MS0 predicts that a slab model of the (10-10) surface of In₂La₃Mg₃Pd (roughly 13 angstroms thick, using the ordered phase's crystallographic axes, outermost indium atoms replaced by tin) has a calculated band gap of 0.00 eV.
HSE06 gives Mg3V2O8 [R-3m] a calculated band gap of 5.13 eV. In the lab, Mg3V2O8 (Cmce) shows an optical gap of 3.85 eV (fundamental absorption boundary, optical absorption).